Calculated properties

crystal	space group	system	functional	remark	result
TiNbS₄	C2/m, #12	-	r²SCAN	-	density of states within about 0.4 eV of the Fermi level 0.408 states/eV per atom
CoIn₃	P4₂/mnm, #136	+1.6% (100) biaxial strain, out-of-plane dimension fixed	PBEsol	-	density of states within about 0.4 eV of the Fermi level 0.466 states/eV per atom; energy relative to the unstrained cell 5.984 meV/atom; mean in-plane stress, positive in tension 2.880 GPa
Mn₆Zn₇	R3̄m, #166	-	r²SCAN	not the ground state	density of states within about 0.4 eV of the Fermi level 0.534 states/eV per atom; spin polarisation near the Fermi level -46.93 %; shear modulus (Hill average) 48.66 GPa; Young's modulus (Hill average) 124.1 GPa; elastic constant C11 157.8 GPa; elastic constant C12 57.30 GPa
NbW3Se7Te	P3m1	-3% uniaxial strain along [1-100]	HSE06+D3(BJ)	doubtful: this method may have relaxed the cell to another structure than the given one	density of states within about 0.4 eV of the Fermi level 0.201 states/eV per atom; energy relative to the unstrained cell 4.297 meV/atom; uniaxial stress, positive in tension -2.630 GPa
Ba₃Au₂Zn₂P₄	P3̄m1, #164	(0001) plane strained biaxially by -2%	optB88-vdW	-	density of states within about 0.4 eV of the Fermi level 0.181 states/eV per atom
HfZr₃P₄	P3̄m1, #164	P3̄m1 atomic arrangement with 20% mixed pairs	PBEsol	-	density of states within about 0.4 eV of the Fermi level 0.291 states/eV per atom; energy relative to the P3m1 order 0.028 meV/atom
CrAu₅	C2/m, #12	-	PBEsol	-	density of states within about 0.4 eV of the Fermi level 0.436 states/eV per atom; largest spin moment on one atom 3.527 μB
Ag2Te2O7	Imma	-	PBEsol	doubtful: the average over energy may be far from the value at the Fermi level itself, and can even change the other way	density of states within about 0.4 eV of the Fermi level 0.330 states/eV per atom
Zn₄Pb₃SiAs₈	C2, #5	-	r²SCAN	-	density of states within about 0.4 eV of the Fermi level 0.132 states/eV per atom
Fe₆Al₂GaB₆	C2/m, #12	-	r²SCAN	-	density of states within about 0.4 eV of the Fermi level 0.220 states/eV per atom; spin polarisation near the Fermi level 11.29 %; largest spin moment on one atom 1.595 μB
RuIrNi₄Al₂C	P4/mmm, #123	-	HSE06	-	density of states within about 0.4 eV of the Fermi level 0.311 states/eV per atom
TiRu₆Si₅	Cmmm, #65	-	mBEEF	-	density of states within about 0.4 eV of the Fermi level 0.138 states/eV per atom
La₆GeTe₃S₂	C2/m, #12	-	r²SCAN	-	density of states within about 0.4 eV of the Fermi level 0.460 states/eV per atom
Hg₅SnSe₄Te₂	Pm, #6	in the Pb₅SnSe₄Te₂ lattice	r²SCAN	-	density of states within about 0.4 eV of the Fermi level 0.422 states/eV per atom
Y₄IrTe₃	Cmmm, #65	ordered, space group Imma	r²SCAN	doubtful: a label or description may not fit the structure that was computed	density of states within about 0.4 eV of the Fermi level 0.618 states/eV per atom; energy relative to the Cmmm order -0.001 meV/atom
MgScCuZn	F4̄3m, #216	-	r²SCAN	-	density of states within about 0.4 eV of the Fermi level 0.497 states/eV per atom